Simulation summary

MgAuAs (magnesium gold arsenide) (P6₃mc) / PET-MAD-S 1.6 (machine-learned potential) / shear modulus (VRH average): 15.08 GPa / Young's modulus E in the Hill approximation: 42.46 GPa / elastic stiffness constant C11: 111.3 GPa / elastic stiffness constant C12: 102.6 GPa / elastic stiffness constant C13: 42.52 GPa / elastic stiffness constant C33: 107.8 GPa
RbScGeBr₆ (P312) / DFT-PBEsol / shear modulus (VRH average): 4.93 GPa / Young's modulus E in the Hill approximation: 13.17 GPa / elastic stiffness constant C11: 27.26 GPa / elastic stiffness constant C12: 15.50 GPa / elastic stiffness constant C13: 9.69 GPa / elastic stiffness constant C33: 11.77 GPa
KNa₂AuSe₂ (potassium sodium gold selenide) (Pnnm) / DFT-PBEsol / shear modulus (VRH average): 10.10 GPa / Young's modulus E in the Hill approximation: 26.08 GPa / ν (Hill average): 0.291 / longitudinal sound velocity vl (polycrystalline): 2.720 km s⁻¹ / transverse sound velocity vt of the polycrystalline aggregate: 1.478 km s⁻¹
BaPbSe₂ (barium lead selenide) (P4/mmm) / PET-OMat-S (machine-learned potential) / shear modulus (VRH average): 21.47 GPa / Young's modulus E in the Hill approximation: 54.36 GPa / elastic stiffness constant C11: 66.46 GPa / elastic stiffness constant C12: 36.52 GPa / elastic stiffness constant C13: 12.55 GPa / elastic stiffness constant C33: 92.51 GPa